Calculations on tetragonal Ti3V3C5N [#123] with r2SCAN yield a cell volume per atom of 9.4 Å³ per atom. Calculations on SrGeTa2O8 [C2/m] with HSE06+BSE yield a binding energy E_b of the lowest-energy direct exciton of 1.062 eV, a lowest optically allowed excitonic transition energy of 5.106 eV and a BSE refractive index at 589 nm of 1.909. Calculations on monoclinic ordered Si0.5Ge0.5 [#15] with HSE06 yield a cell length a of 7.853 Å, a unit-cell parameter b of 7.854 Å, a unit cell dimension c of 6.798 Å, a crystal density of 3.906 g/cm3, a mean nearest-neighbour (NN) spacing of 2.381 Å and an interaxial angle β in the conventional cell of 125.2 °. With HSE06, we obtain for orthorhombic Mg2GeO4 [#70] a theoretical smallest valence-to-conduction band gap at the same k-point of 5.000 eV and a hole effective mass (harmonic mean over directions) of 1.366 m_0. Measurements on Mg2GeO4 (spinel, Fd-3m) find an optical gap of 5.1 eV (film, spectroscopic ellipsometry). Calculations on tetragonal ordered SrScIn0.75Ga0.25 [#107] (+2% [110] uniaxial strain) with HSE06 yield an E(ε) − E(0) of 2.593 meV/atom and an axial stress under uniaxial loading (tensile positive) of 1.329 GPa. With HISS, we obtain for Fr2CsRbPt2H4 [Amm2] a Voigt–Reuss–Hill shear modulus of 5.39 GPa, a Young's modulus (Voigt–Reuss–Hill average) of 14.36 GPa, a frequency of the highest optical mode at Γ in the computed cell of 1992 1/cm, an alloy formation enthalpy from the Amm2 parent compounds Fr3CsPt2H4 and CsRb3Pt2H4 of 4.486 meV/atom, a VRH Poisson's ratio of 0.333 and a polycrystalline longitudinal sound velocity of 1.805 km s⁻¹. Calculations on orthorhombic ScGe (scandium germanide) [#63] with WC yield a density of states N(E) averaged over approximately E_F ± 0.2 eV of 0.519 states/eV per atom and a Fermi-surface average of v_F of 4.357 10⁵ m/s. Calculations on orthorhombic RuGa2 intermetallic [#70] (at 3 gigapascals) with MS2 yield a cell volume per atom of 13.6 Å³ per atom.